We ran PET-MAD-S 1.6 (machine-learned potential) on ZrAl (space group P4/mmm) (remark: doubtful: the cell and its end members may not have kept one structure) and found that its energy of mixing from Zr and Al in the Fm-3m structure is -524.2 meV/atom.